Calculated properties

Crystal  System  Functional  Remark  B_VRH [GPa]  Hill shear modulus, G_H [GPa]
HfO2:Nd (Pca2₁, 6.25% cation-site substitution, 1.56% of O sites vacant for charge balance)  zero pressure, one Hf30Nd2O63 SQS  DFT-PBEsol  not checked against measurements  206  102
polar orthorhombic (space group No. 29) ZrO2 with Ce on 12.5% of cation sites, the dopants arranged to fill adjacent cation planes normal to c in turn  fully relaxed Zr28Ce4O64 supercell  DFT (LDA)  not checked against measurements  226  99
polar Pca2₁ phase of ZrO2 with 12.5 cat.% Ga and 12.5 cat.% Ta  zero pressure, one Zr24Ga4Ta4O64 SQS  r2SCAN+rVV10  not checked against measurements  108  82
(Gd,Ge):HfO2, tetragonal P42/nmc, 12.5% Gd plus 6.25% Ge cation-site substitution with compensating vacancies on 3.12% of O sites  zero pressure, one Hf26Gd4Ge2O62 SQS  r2SCAN+rVV10  not checked against measurements; the tetragonal cell is distorted, and is tetragonal only on average  209  64
t-phase (P42/nmc) ZrO2 with Sc dopants on 6.25% of cation sites and both compensating (1.56%) and uncompensated (3.12%) vacancies on the O sublattice  zero pressure, one Zr30Sc2O61 SQS  r2SCAN+rVV10  not checked against measurements  190  71
anion-doped polar o-HfO2 with 3.12% of the anion sites occupied by N and 1.56% of the O sites vacant as charge compensation  fully relaxed Hf32O61N2 supercell  DFT-r2SCAN  not checked against measurements  225  114
ZrO2:Cd (Pca2₁, 3.12% cation-site substitution, 1.56% of O sites vacant for charge balance)  zero pressure, one Zr31CdO63 SQS  r2SCAN+rVV10  not checked against measurements  207  102
Al-doped polar orthorhombic HfO2 (Pca2₁) with Al on 12.5% of cation sites, compensating vacancies on 3.12% of O sites, and the dopants filling adjacent cation planes normal to b in turn  fully relaxed Hf28Al4O62 supercell  r2SCAN+rVV10  not checked against measurements  202  104